Calculated properties

La2NiAs2 (Ibam) by DFT-PBE → mean atomic volume 24.7 A^3/atom
ScTeBr (Pmmn) by r²SCAN+D4 → magnetic moment per atom 0.00 Bohr magnetons per atom
BaCo2O4 (Ama2) by r²SCAN+U → magnetic moment per atom 0.00 Bohr magnetons per atom
AlSbO3 (R-3) by optB86b-vdW → crystal density 4.62 g/cc, decomposition energy (negative if stable) 13 meV atom⁻¹
PtIn2Te4 (I4/m) by DFT (r2SCAN) → mean atomic volume 33.5 A^3/atom
Li3Pt2 (R-3m) by DFT (r2SCAN) → crystal density 9.51 g/cc, decomposition energy (negative if stable) 117 meV atom⁻¹, cohesive energy per atom 3.69 eV per atom, Fermi-level density of states 0.67 per eV per atom
K6MgSi8 (R-3) by DFT (r2SCAN) → magnetic moment per atom 0.00 Bohr magnetons per atom
Ca(OH)2·H2O (Pm) by r²SCAN+rVV10 → E_form -1.66 eV per atom
KBaPtAs (Pnma) by DFT (r2SCAN) → E_form -0.85 eV per atom
CoRh2Se4 (Fd-3m) by r²SCAN+rVV10 → calculated min. direct gap 0.41 eV
SrV2O5 (Pmmn) by r²SCAN+U → E_form -2.81 eV per atom
LiRuF4 (I41md) by a test of r²SCAN's magnetic order (no splitting calculated) → mean altermagnetic spin-splitting energy calculated with the HSE06 hybrid functional 0.000 eV
Sr2NiH4 (C2/c), gap: HSE06, wavelength: 480, thickness: 500 by an independent-particle absorption spectrum (r²SCAN, shifted to HSE06's gap) → calculated offset of the absorption edge above Eg 0.05 eV, 480 nm refractive index 2.67, birefringence value (Δn) at λ = 480 nm 0.329
OsO2(OH)2 (P21/c) by DFT (r2SCAN) → calculated energy band gap 0.69 eV
LiPd2Tl (I4/mmm) by DFT (r2SCAN) → E_form -0.41 eV per atom
CsCuAu2S2 (Cmcm) by r²SCAN+rVV10 → magnetic moment per atom 0.00 Bohr magnetons per atom
orthorhombic AISe by r²SCAN+rVV10 → crystal density 5.72 g/cc, decomposition energy (negative if stable) -17 meV atom⁻¹, cohesive energy per atom 3.30 eV per atom; vs experimental value: AgInSe2 (I-42d): cohesive energy = 3.122 eV per atom (mass spectrometry); AgInSe2 (chalcopyrite, I-42d): density = 5.8 g/cm³
Ba2Pd3Zn14 (R3m) by DFT (r2SCAN) → crystal density 7.69 g/cc, decomposition energy (negative if stable) 61 meV atom⁻¹, cohesive energy per atom 2.25 eV per atom, Fermi-level density of states 0.37 per eV per atom
potassium monoferrite (R-3m) by r²SCAN+U → calculated min. direct gap 2.08 eV
Rb2Ni3S4 (Fmmm) by GW (G₀W₀@r²SCAN) → calculated energy band gap 1.64 eV
magnesium dibromide (P-3m1) by DFT-PBE → magnetic moment per atom 0.00 Bohr magnetons per atom
RbLaV2O6 (P4/mmm) by r²SCAN+U → crystal density 4.60 g/cc, decomposition energy (negative if stable) 103 meV atom⁻¹
BaMg2P2 (P-3m1) by r²SCAN+rVV10 → E_form -1.13 eV per atom
V2O3F (Cmcm) by r²SCAN+U → magnetic moment per atom 0.00 Bohr magnetons per atom
Lu3InS6 (Fdd2) by DFT (r2SCAN) → G 32 GPa, Young's modulus (Y) 81 GPa
FeCo5Ge6 (Cmmm) by DFT (r2SCAN) → maximum atomic magnetic moment μ_max 2.44 μ_B, magnetic polarization J 0.25 T, abs(P(EF)) 14 %, energy advantage of parallel spin alignment over the best alternative arrangement 18 meV per magnetic atom
HfTe (R-3m) by r²SCAN+rVV10 → mean atomic volume 26.8 A^3/atom
ordered Mg0.5Zn0.5Se (I-42d) by hybrid DFT (HSE06) → magnetic moment per atom 0.00 Bohr magnetons per atom
InReO4F2 (P1) by r²SCAN+rVV10 → E_form -2.06 eV per atom
YNiSi2 (Cmcm) by DFT (r2SCAN) → G 72 GPa, Young's modulus (Y) 182 GPa
BaCuF4 (R-3) by DFT (r2SCAN) → crystal density 4.80 g/cc, decomposition energy (negative if stable) 39 meV atom⁻¹, cohesive energy per atom 4.57 eV per atom
Ni5V2O10F2 (P1) by r²SCAN+rVV10 → mean atomic volume 10.6 A^3/atom